Q: What does DFT-r2SCAN give for strontium magnesium rhenium oxide (Sr2MgReO6) (space group Fm-3m, no. 225)?
A: The largest local magnetic moment (spin contribution) is 0.463 μB.

Task: estimate the DFT-PBEsol result for the N_O defect in Bi2O2S (space group I4/mmm, no. 139) (1 in 10).
Answer: largest local magnetic moment (spin contribution) 0.186 μB

Task: estimate the DFT-PBE result for the Ti_Al defect (site 1 of 2) in scandium indium aluminum oxide (ScInAl2O6) (space group R3, no. 146) (1 in 8).
Answer: largest local magnetic moment (spin contribution) 0.682 μB

Task: estimate the DFT-PBE result for MoCoSi (space group F-43m).
Answer: largest local magnetic moment (spin contribution) 0.352 μB

Task: estimate the LDA+U result for a two-dimensional (2D) nanosheet of O1-CoO2 (space group P-3m1, no. 164) (1 layer).
Answer: largest local magnetic moment (spin contribution) 1.060 μB

Task: estimate the SCAN result for the Cd_In defect (site 1 of 2) in ordered InAl0.5Ga0.5S3 (space group R3, no. 146) (1 in 6).
Answer: largest local magnetic moment (spin contribution) 0.093 μB

Q: What does BLYP give for MgCoGeO4 (space group Imma)?
A: The largest local magnetic moment (spin contribution) is 2.521 μB.

Q: What does DFT-PBE give for the (1 1 0) surface plane of half-Heusler MnPtSb (6.6 Å film)?
A: The largest local magnetic moment (spin contribution) is 3.966 μB.

Task: estimate the DFT-PBEsol result for N substituting for O (next to 1 Hf and 2 Sn) in HfSnO4 (space group Cmmm) (1 in 16) (remark: doubtful).
Answer: largest local magnetic moment (spin contribution) 0.297 μB

Q: What does PW91 give for cesium iron sulfide (CsFeS2) (space group Imm2, no. 44)?
A: The largest local magnetic moment (spin contribution) is 2.804 μB.

Q: What does DFT-PBE give for yttrium titanium oxide (YTi3O6) (space group R3, no. 146)?
A: The largest local magnetic moment (spin contribution) is 0.799 μB and the energy of mixing ΔE_mix (reference states: Y2O3 and Ti2O3, both in space group R-3c) is 77.30 meV/atom.

Task: estimate the DFT-r2SCAN result for SbTiO3 (space group R3m, no. 160).
Answer: largest local magnetic moment (spin contribution) 0.849 μB